O vacancy next to 2 substitutional N on 2 neighboring O sites, near the interface of amorphous SiO2 on amorphous InGaZnO4, 1.2 Å from interface 2 on the amorphous InGaZnO4 side by hybrid DFT (HSE06) (remark: one site in one model; this method missed its lab check) → isotropic In-115 hyperfine coupling of the atom with the most spin (charge state -1) 2792.0 MHz